Computed values

r2SCAN+rVV10 with HSE06 band edges gives an orthorhombic MoP2(111)/cubic ZnSe(110) stack (remark: this method failed a lab check: a barrier's change between two metals on one substrate) an electron barrier of 1.03 eV and a hole barrier of 1.31 eV.
r2SCAN+rVV10 predicts that a film of cubic Cs(100) on cubic NdCd(100), lattice match 2 has a work of separation of 0.800 J/m², a shortest distance across of 3.68 Å and a contact potential of -2.00 eV.
r2SCAN+rVV10 with HSE06 band edges predicts that tetragonal ZrO2(101) on top of hexagonal BN(0001) has a valence offset (film less substrate) of -1.78 eV and a conduction offset (film less substrate) of -1.61 eV.
r2SCAN+rVV10 gives rock-salt GdN a shear modulus of 116 GPa and a Young's modulus of 282 GPa.
r2SCAN+rVV10 predicts that Fm-3m CaS(100) on I-42d ZnSnAs2(100) has a work of separation of 0.708 J/m², a shortest distance across of 2.67 Å and an interface dipole of -1.14 eV.
r2SCAN+rVV10 gives Mo(110) on TaC(001) a work of separation of 3.80 J/m², a work of adhesion (at most twice the metal's surface energy) of 3.80 J/m², a contact angle of 82.6 degrees and a spacing of 1.64 Å.
r2SCAN+rVV10 gives a film of cubic Pt(100) on cubic NaCl(100) (remark: this method failed a lab check: work of separation) a work of separation of 0.636 J/m².
r2SCAN+rVV10 with HSE06 band edges gives orthorhombic SrY2O4(001) on top of cubic RbH(110) a valence offset (film less substrate) of -1.41 eV and a conduction offset (film less substrate) of -0.00829 eV.